Simulation summary

LaLu3S4F4 (space group Imm2) was studied in DFT (PBEsol), where its harmonic mean of the directional hole effective masses equals 0.497 m_e, its arithmetic mean of the Voigt and Reuss shear moduli equals 46.57 GPa, its aggregate Young's modulus Y (VRH) equals 122.1 GPa, its highest Γ-point phonon frequency of the simulation cell equals 418.0 1/cm, its ΔE_mix vs. P63/mmc LaSF and P63/mmc LuSF equals 18.71 meV/atom and its isotropic Poisson ratio (VRH) equals 0.311.
AuCuIn2O4 (space group P-6m2) was studied in r2SCAN meta-GGA (remark: doubtful), where its harmonic mean of the directional hole effective masses equals 0.815 m_e.
Within DFT (PBEsol), Ca4AsSbO (space group #107) is found to have a harmonic mean of the directional hole effective masses of 0.291 m_e, an arithmetic mean of the Voigt and Reuss shear moduli of 36.98 GPa, an aggregate Young's modulus Y (VRH) of 90.19 GPa, a c11 of 116.2 GPa and a c12 of 28.32 GPa.
SnPt3O8 (space group #12) was studied in r2SCAN meta-GGA, where its harmonic mean of the directional hole effective masses equals 1.878 m_e, its arithmetic mean of the Voigt and Reuss shear moduli equals 94.86 GPa, its aggregate Young's modulus Y (VRH) equals 248.3 GPa, its highest Γ-point phonon frequency of the simulation cell equals 776.4 1/cm, its ΔE_mix vs. Pnnm PtO2 and Pnnm SnO2 equals 20.83 meV/atom and its isotropic Poisson ratio (VRH) equals 0.309.
SrSiAsP (space group #24) was studied in DFT (PBEsol), where its harmonic mean of the directional hole effective masses equals 0.308 m_e, its arithmetic mean of the Voigt and Reuss shear moduli equals 23.57 GPa, its aggregate Young's modulus Y (VRH) equals 61.67 GPa, its highest Γ-point phonon frequency of the simulation cell equals 477.2 1/cm, its ΔE_mix vs. I-42d SrSiAs2 and I-42d SrSiP2 equals 6.136 meV/atom and its isotropic Poisson ratio (VRH) equals 0.308.
Zn5S4Te (space group R3m) was studied in r2SCAN meta-GGA, where its harmonic mean of the directional hole effective masses equals 0.321 m_e.
Within r2SCAN+D4, LiSr2CuO4 (space group P4/mmm) is found to have a harmonic mean of the directional hole effective masses of 1.031 m_e.
Within DFT-LDA, ordered Sc0.5In0.5N (space group #166) is found to have a harmonic mean of the directional hole effective masses of 0.396 m_e, an arithmetic mean of the Voigt and Reuss shear moduli of 128.3 GPa, an aggregate Young's modulus Y (VRH) of 320.1 GPa, a c11 of 407.7 GPa and a c12 of 121.9 GPa.